DFT results

| Compound | Symmetry | System | lab value | Functional | Remark | Result |
|---|---|---|---|---|---|---|
| InGaNAs | P3m1 | uniaxial strain ε = +2.4% along [0001] | - | LDA+SOC | - | density of states within about 0.2 eV of the Fermi energy 0.113 states/eV per atom |
| zinc-blende InP | F-43m | +2% biaxial strain in the (001) plane | - | SCAN | - | total energy per atom referenced to zero strain 5.504 meV per atom; average in-plane normal stress (+ tensile, − compressive) 1.840 GPa |
| YAl₂Si₂ (yttrium aluminum silicide) | P3̄m1 | uniaxially strained by +2.4% along [11̄00], zero transverse strain | - | PET-OMat-S (machine-learned potential) | - | total energy per atom referenced to zero strain 4.385 meV per atom; stress along the uniaxial loading direction (positive for tension) 2.833 GPa |
| Hg₂Zn₆S₇Se | P3m1 | ε_biax = +1% in the (112̄0) plane | - | Stillinger-Weber (force field) | - | total energy per atom referenced to zero strain 1.573 meV per atom; average in-plane normal stress (+ tensile, − compressive) 1.139 GPa |
| cubic antiperovskite Ca₃NSb | - | - | - | DFT (r2SCAN) | - | theoretical smallest direct gap 0.740 eV |
| montroydite (mercuric oxide) | - | +0.75% shear deformation between [001] and [100] | unstrained HgO (Pnma): refractive index = 2.5 (293 K) | PBE+D3(BJ) | - | lowest Γ-point phonon frequency excluding acoustic modes (imaginary reported as negative) 35.52 1/cm; average high-frequency dielectric constant 6.157; long-wavelength refractive index n_∞ averaged over polarisation directions 2.481 |
| KAgMnS₂ (potassium silver manganese sulfide) | I4̄m2 | - | - | PW91 | not the ground state | electron band mass 1.72 m₀ |
| Ga₂TeSe | P3̄m1 | (0001)-plane biaxial strain: +3.6%, cell clamped out of plane | - | PBE+D3(BJ) | - | mean nearest-neighbour (NN) spacing 2.548 Å; minimum distance from Te to its nearest neighbors 2.680 Å; distance from tellurium to the furthest atom in its first coordination sphere 2.681 Å |
| Rh-Cu-Al compound RhCuAl₆ | P6̄m2 | 2.5 GPa | - | RPBE | - | theoretical E_gap 0.00 eV |
| AlBN₂ | Pmm2 | - | - | LAK | doubtful: it includes the strain energy of another functional's geometry | ΔH_f -0.95 eV/atom |
| Cs₂FI | R3̄m | 1.5 GPa | - | DFT (PBE) | - | volume 38.0 Å³/atom |
| auricupride (AuCu₃) | - | - | - | PW91 | - | density of states within about 0.2 eV of the Fermi energy 0.272 states/eV per atom |